DFT results

We ran r2SCAN meta-GGA on an O atom (bonded to 1 Ga and 2 Zn; 3.40 Å from the defect) at interstitial H (charge -1; as a hydroxyl; nearest metals Zn at 2.6 Å, In at 2.7 Å, In at 3.0 Å, In at 3.1 Å and In at 3.1 Å) in amorphous mixed oxide of indium, gallium and zinc in the atomic proportions 2:1:1 (remark: such values missed their lab check; a learned potential made the glass; metals trap two of the electrons, and in HSE06 such forms are almost never as stable as charge +1; includes a lasting rearrangement of the glass) and found that its ¹⁷O quadrupole coupling C_Q (eQV_zz/h) is 5.32 MHz and its asymmetry parameter η of the electric field gradient tensor is 0.37.
We ran HSE06 on r2SCAN geometries on BAs (F-43m) with Zn on 1.56% of the B sites (5.7×10²⁰ cm⁻³) (periodic array of neutral dopants, at the undoped r2SCAN lattice, no spin-orbit coupling) (remark: not checked against measurements) and found that its depth of the Fermi level below the VBM (pristine host, same hole density, compensating jellium) is 0.253 eV.
When the reaction O-H* + O-Cu(dmap)* → (O)2Cu* + Hdmap (later ligand exchange; following O-H* + Cu(dmap)2 → O-Cu(dmap)* + Hdmap; the grafted Cu is bonded to one O of the surface; dmap = 1-dimethylamino-2-propoxo) on amorphous SiO2 with 4.1 OH/nm² (1.45 nm² cell) is calculated with transition-state theory on rev-vdW-DF2//r2SCAN+rVV10 (remark: r2SCAN+rVV10 missed its lab check on barriers; may be largely strain; one patch of a glass that a learned potential made; the products lie above the transition state; this method's largest rise lies between other states), the log₁₀ of the first-order rate constant for crossing the barrier from the start of the path, in s⁻¹, at 100 °C is 11.6, the log₁₀ of the first-order rate constant for crossing the barrier from the start of the path, in s⁻¹, at 200 °C is 11.9, the log₁₀ of the first-order rate constant for crossing the barrier from the start of the path, in s⁻¹, at 300 °C is 12.1 and the log₁₀ of the first-order rate constant for crossing the barrier from the start of the path, in s⁻¹, at 400 °C is 12.2.
When an O atom (bonded to 1 In and 2 Ga; 3.19 Å from the defect) at an O vacancy holding two H (charge +2; as one H on metal and a hydroxyl; the missing O was bonded to 3 Ga; nearest metals Ga at 1.9 Å, Ga at 2.0 Å, Ga at 2.4 Å, In at 3.3 Å and Ga at 3.3 Å) in amorphous indium-gallium oxide (1:1 In:Ga) is calculated with r2SCAN meta-GGA (remark: not checked against measurements; a learned potential made the glass; without the cell's charged background, about 0.2 eV higher per unit of positive charge; with the core hole its sign may differ), the initial-state O 1s core-level binding energy shift relative to the O average in the defect-free film is -0.26 eV and the O 1s BE shift (initial state only, same atom, defective minus pristine) is 0.07 eV.